Calculated properties

| crystal | space group | system | theory | result | observed |
|---|---|---|---|---|---|
| Mn<sub>5</sub>H<sub>2</sub>F<sub>8</sub> | Pbcn | - | r2SCAN+U | density 3.84 g cm⁻³; energy relative to competing phases 26 meV/atom | - |
| CeIr<sub>2</sub>Ge<sub>2</sub> | P4/nmm | - | LDA | density 12.77 g cm⁻³; total DOS at the Fermi energy 0.98 per eV per atom | - |
| Ba<sub>6</sub>Fe<sub>3</sub>Ge<sub>5</sub>Te<sub>5</sub> | R-3m | - | PBE | density 5.37 g cm⁻³; energy relative to competing phases 25 meV/atom; E<sub>coh</sub> per atom 4.05 eV/atom; total DOS at the Fermi energy 0.29 per eV per atom | - |
| Na<sub>4</sub>NiO<sub>4</sub> | P-1 | - | r2SCAN | density 3.08 g cm⁻³; E<sub>coh</sub> per atom 3.61 eV/atom | - |
| TcMnAs | Pnma | - | r2SCAN | density 8.16 g cm⁻³; E<sub>coh</sub> per atom 4.36 eV/atom; total DOS at the Fermi energy 0.37 per eV per atom | - |
| L-SbOF | - | - | r2SCAN+D4 | density 5.30 g cm⁻³; energy relative to competing phases -9 meV/atom | - |
| orthorhombic NaClO<sub>4</sub> | - | - | r2SCAN | density 2.57 g cm⁻³; energy relative to competing phases 66 meV/atom; E<sub>coh</sub> per atom 2.94 eV/atom | density = 2.48 g/cm³ (orthorhombic, single crystal), cohesive energy = 2.818 eV per atom |
| CuGaTe2 | P-4m2 | - | r2SCAN+rVV10 | density 5.99 g cm⁻³; energy relative to competing phases 8 meV/atom; E<sub>coh</sub> per atom 3.35 eV/atom | CuGaTe2 (I-42d): cohesive energy = 3.239 eV per atom (heat of atomization); CuGaTe2 (chalcopyrite, I-42d): density = 5.95 g/cm³ (298 K) |
| Y4Cu4O9 | R3m | - | r2SCAN | density 5.09 g cm⁻³; energy relative to competing phases 54 meV/atom; E<sub>coh</sub> per atom 5.88 eV/atom | - |
| NaDyS2 | R-3m | - | r2SCAN | density 4.61 g cm⁻³; energy relative to competing phases -161 meV/atom | - |
| TlI | P63/mmc | - | r2SCAN | density 6.29 g cm⁻³; energy relative to competing phases 26 meV/atom; E<sub>coh</sub> per atom 2.40 eV/atom | TlI (Cmcm): cohesive energy = 2.1 eV per atom; TlI (α, rhombic, Cmcm): density = 7.07 g/cm³ (293 K) |
| PbAlF5 | C2/m | - | r2SCAN+rVV10 | density 6.45 g cm⁻³; energy relative to competing phases 53 meV/atom; E<sub>coh</sub> per atom 4.92 eV/atom | - |
| KPrI<sub>6</sub> | P2/m | - | r2SCAN+rVV10 | density 4.34 g cm⁻³ | - |
| BeCr2F7 | C2/c | - | r2SCAN+U | density 2.41 g cm⁻³; energy relative to competing phases 56 meV/atom | - |
| Rb<sub>2</sub>AgBSe<sub>4</sub> | Cm | - | r2SCAN+rVV10 | density 4.21 g cm⁻³; energy relative to competing phases 119 meV/atom; E<sub>coh</sub> per atom 3.35 eV/atom | - |
| NiSi | I4/mcm | no spin | r2SCAN | density 4.50 g cm⁻³; E<sub>coh</sub> per atom 4.86 eV/atom; total DOS at the Fermi energy 0.27 per eV per atom | NiSi (B31 (MnP type), Pnma): density = 5.86 g/cm³ |
| Al<sub>2</sub>CO | Pna2<sub>1</sub> | - | PBE | density 2.98 g cm⁻³; energy relative to competing phases 77 meV/atom; E<sub>coh</sub> per atom 5.70 eV/atom | Al2CO (wurtzite, P63mc): density = 3.09 g/cm³ (X-ray density) |
| La<sub>2</sub>RuOsGe<sub>2</sub> | P-4m2 | - | r2SCAN | density 8.87 g cm⁻³; energy relative to competing phases 59 meV/atom; E<sub>coh</sub> per atom 5.65 eV/atom; total DOS at the Fermi energy 0.79 per eV per atom | - |
| fluorite-type MnF<sub>2</sub> | - | - | r2SCAN+U | density 4.45 g cm⁻³ | MnF2 (P42/mnm): density = 3.98 g/cm³ (single crystal) |
| 1T''-NbTe<sub>2</sub> | - | - | r2SCAN+rVV10 | density 7.23 g cm⁻³; energy relative to competing phases -52 meV/atom; E<sub>coh</sub> per atom 4.47 eV/atom; total DOS at the Fermi energy 0.36 per eV per atom | density = 7.6 g/cm³ |
| Tl<sub>6</sub>SnI<sub>10</sub> | P-31c | - | r2SCAN | density 6.47 g cm⁻³; energy relative to competing phases 12 meV/atom; E<sub>coh</sub> per atom 2.32 eV/atom | - |
| Ca<sub>2</sub>Ag<sub>2</sub>In | P4/mbm | - | r2SCAN | density 5.44 g cm⁻³; energy relative to competing phases 26 meV/atom; E<sub>coh</sub> per atom 2.84 eV/atom; total DOS at the Fermi energy 0.51 per eV per atom | - |
| PdTe<sub>6</sub>Cl<sub>2</sub> | P2<sub>1</sub>/c | - | r2SCAN+rVV10 | density 5.37 g cm⁻³; energy relative to competing phases 83 meV/atom; E<sub>coh</sub> per atom 2.72 eV/atom | - |
| VFeSb | F-43m | - | PBE | density 7.81 g cm⁻³; energy relative to competing phases -84 meV/atom; E<sub>coh</sub> per atom 4.54 eV/atom | - |
| RbTl<sub>3</sub> | P6<sub>3</sub>/mmc | - | r2SCAN | density 7.57 g cm⁻³; energy relative to competing phases 23 meV/atom; E<sub>coh</sub> per atom 1.86 eV/atom; total DOS at the Fermi energy 0.51 per eV per atom | - |
| ZnFeMoO<sub>4</sub> | Imma | - | r2SCAN+U | density 5.87 g cm⁻³; energy relative to competing phases 3 meV/atom | - |
| FeHfF<sub>6</sub> | Immm | - | r2SCAN+U | density 4.30 g cm⁻³; energy relative to competing phases 17 meV/atom | - |
| Sc3Cr2O3Cl9 | P-3 | - | r2SCAN+rVV10 | density 3.09 g cm⁻³; energy relative to competing phases 2 meV/atom; E<sub>coh</sub> per atom 4.90 eV/atom | - |
| Li<sub>6</sub>BN<sub>3</sub> | P6<sub>3</sub>/m | - | r2SCAN | density 1.94 g cm⁻³; energy relative to competing phases 79 meV/atom; E<sub>coh</sub> per atom 3.68 eV/atom | - |
| SbCNCl<sub>6</sub> | I4 | - | optB86b-vdW | density 1.95 g cm⁻³; energy relative to competing phases 189 meV/atom | - |
| Th6Ni5Bi5Sb3 | P1 | - | r2SCAN | density 11.21 g cm⁻³; energy relative to competing phases 12 meV/atom; E<sub>coh</sub> per atom 4.93 eV/atom | - |
| Mg<sub>2</sub>Ni<sub>3</sub>O<sub>8</sub> | R-3m | no spin | r2SCAN+U | density 4.67 g cm⁻³ | - |